Simulation summary

crystal; space group; system; functional; remark; result; observed
Ba₄Bi₂O; I4/mmm; -; r²SCAN + spin-orbit coupling; The undoped crystal's own electrons and holes change the coefficient by 10 μV/K or more up to 10¹⁸ per cm³ at 600 K and up to 10¹⁹ at 900 K, and the second set's often at heavier doping and lower temperature too. Those values hang on the gap, and on giving electrons and holes the same relaxation time. r2SCAN usually makes a gap too narrow. HSE06 gives these bands a gap of 0.48 eV; "undoped Seebeck coefficient (a, 300 K) 81 μV/K; undoped Seebeck coefficient (a, 600 K) 43 μV/K; undoped Seebeck coefficient (a, 900 K) 21 μV/K; undoped Seebeck coefficient (c, 300 K) -500 μV/K; undoped Seebeck coefficient (c, 600 K) -350 μV/K; undoped Seebeck coefficient (c, 900 K) -240 μV/K"; -
Ba2LaSnS5; Cmc21; electrons; HSE06 + spin-orbit coupling; -; "Seebeck coefficient at 600 K (doping 1e+18 per cm³) 3 μV/K; Seebeck coefficient at 600 K (doping 1e+19 per cm³) 3 μV/K; Seebeck coefficient at 600 K (doping 1e+20 per cm³) 3 μV/K; Seebeck coefficient at 600 K (doping 1e+21 per cm³) 1 μV/K"; -
platinum silicide; I4/mcm; -; PBEsol + spin-orbit coupling; -; "electron phonon coupling lambda 0.19; three lowest branches share of lambda 36 %; superconducting temperature 0.00 K; superconducting temperature anisotropic 0.00 K; Sommerfeld coefficient with phonon enhancement 0.87 mJ/(K² mol of formula units); states of both spins at Fermi level 0.16 per eV per atom"; PtSi (B31, Pnma): superconducting temperature = 0.88 K
C-type iron(III) metaphosphate; -; -; r²SCAN+U and HSE06; -; "electronic permittivity 2.82; ionic permittivity 4.16; refractive index 1.68; birefringence 0.019; reflectance below the gap 0.064; electronic polarisability 14.4 Å³ per formula unit"; -
CaV₂O₄; Fddd; -; r²SCAN+U; -; "rms displacement at 298 K (Ca, a) 0.095 Å; rms displacement at 298 K (Ca, b) 0.078 Å; rms displacement at 298 K (Ca, c) 0.073 Å; rms displacement at 298 K (V, a) 0.071 Å; rms displacement at 298 K (V, b) 0.070 Å; rms displacement at 298 K (V, c) 0.067 Å"; -
Y₂GeMoO₈; I4̄; -; r2SCAN; -; "powder d 2.80 pm/V; largest d with pump and harmonic polarised alike 3.83 pm/V; Miller ratio 0.074 pm/V"; -
Sr3Co2O5Cl2; Imm2; -; HSE06; -; "electronic permittivity 4.65; refractive index 2.16; birefringence 0.298; reflectance below the gap 0.134; electronic polarisability 24.1 Å³ per formula unit"; -
ordered GeSe₀.₇₅S₀.₂₅; P1̄; -; r2SCAN; -; "rms displacement along one axis (S, 0 K) 5.6 pm; rms displacement along one axis (S, 300 K) 11.9 pm; rms displacement along one axis (Ge, 0 K) 4.9 pm; rms displacement along one axis (Ge, 300 K) 12.2 pm; rms displacement along one axis (Se, 0 K) 4.6 pm; rms displacement along one axis (Se, 300 K) 11.4 pm"; -